Calculated properties

SCAN predicts that cubic LaAlO3 (Pm-3m) (+1% uniaxial strain along [110]) has a mh* (harmonic average over directions) of 0.916 m_0.
DFT-PBE gives chalcopyrite ZnGeP2 (I-42d) (-3% biaxial strain in the (001) plane, other dimensions held) a mh* (harmonic average over directions) of 0.201 m_0, a strain energy Es of 21.90 meV per atom and a ⟨σ∥⟩ (tension positive) of -5.949 GPa. Experiment gives unstrained ZnGeP2 (chalcopyrite, I-42d) a hole mass of 0.5 m_e.